formula, space group, system, functional, remark, result
ordered W0.5Mo0.5Ru2Ag, "Amm2, #38", -, PBEsol, without LO-TO splitting, highest zone-center phonon 240 cm⁻¹
BePbGe2P4, I-4, -, r2SCAN+D3(BJ), -, density of states within about 0.2 eV of the Fermi level 0.456 states/eV per atom
ordered MgS0.5Se0.25Te0.25, "R3m, #160", -, LDA+U, -, volume 25.2 Å³ per atom
K2CaCdSb2, "P-4m2, #115", uniaxially strained by -1.2% along [100], PBEsol, -, theoretical smallest direct gap 0.736 eV
CaMgAu2Ga, I-4m2, -, MACE-MPA-0 (machine-learned potential), without LO-TO splitting, highest zone-center phonon 236 cm⁻¹
ScMoC2, "P6_3/mmc, #194", -, PET-MAD-S 1.6 (machine-learned potential), -, lowest optical phonon at the zone centre (negative if imaginary) 128.6 cm⁻¹
Cs2PbCl6, P-3m1, -, r2SCAN+rVV10, -, formation energy -1.65 eV per atom
ordered YSc0.5In0.5N2, "P4/mmm, #123", -1.5% equibiaxial strain in (001), PBEsol, -, volume 12.9 Å³ per atom